Computed values

formula; functional; shortest adsorbate-to-substrate C–Ru bond distance [Å]; longest C-C bond length in the adsorbate [Å]; maximum C-H bond length within the adsorbate [Å]
CCHCHCHC adsorbed on the Ru (101̄1) facet; rev-vdW-DF2; 2.00; 1.45; 1.10